Crystal	Space group	System	Functional	Result	lab value
AlZn11Pt4	I4/mmm	-	PBEsol	theoretical density 11.44 g/cc; formation energy with respect to competing phases 64 meV/atom; density of states at the Fermi level 0.28 per eV per atom	-
PaAgO3	Pnma	-	r2SCAN	theoretical density 8.74 g/cc; formation energy with respect to competing phases 21 meV/atom; cohesive energy Ec 6.27 eV per atom	-
BaSnAs2	I-42d	-	r2SCAN+rVV10	theoretical density 5.42 g/cc; formation energy with respect to competing phases 51 meV/atom; cohesive energy Ec 3.70 eV per atom	-
Ti5Ta2Si2N10	P-3m1	no spin	r2SCAN	theoretical density 6.91 g/cc; cohesive energy Ec 6.61 eV per atom; density of states at the Fermi level 0.275 per eV per atom	-
GaMo4C3	P63/mmc	-	r2SCAN	theoretical density 8.42 g/cc; cohesive energy Ec 6.01 eV per atom; density of states at the Fermi level 0.454 per eV per atom	-
Al7GeW12O48	P1	-	r2SCAN	theoretical density 5.12 g/cc; formation energy with respect to competing phases 40 meV/atom; cohesive energy Ec 6.35 eV per atom	-
Ag2Nb3AsS6	Amm2	-	r2SCAN	theoretical density 5.47 g/cc; formation energy with respect to competing phases 62 meV/atom; cohesive energy Ec 4.68 eV per atom; density of states at the Fermi level 0.58 per eV per atom	-
WS2	P-62c	-	vdW-DF3-opt2	theoretical density 7.36 g/cc; formation energy with respect to competing phases 14 meV/atom	WS2 (phase not stated): density 7.5 g/cm³ (hexagonal)
Cu3KGe4Si3S12	P-43n	-	r2SCAN+rVV10	theoretical density 3.43 g/cc; formation energy with respect to competing phases -3 meV/atom; cohesive energy Ec 4.14 eV per atom	-
Sr3Ca3Mn5TiO18	P3	-	r2SCAN+U	theoretical density 5.09 g/cc; formation energy with respect to competing phases 35 meV/atom	-
Co4Te2O9	P-3	-	r2SCAN+U+rVV10	theoretical density 5.87 g/cc; formation energy with respect to competing phases 22 meV/atom	-
Sc5SbSe5	C2/m	-	r2SCAN	theoretical density 4.87 g/cc; formation energy with respect to competing phases 38 meV/atom; cohesive energy Ec 4.97 eV per atom; density of states at the Fermi level 0.37 per eV per atom	-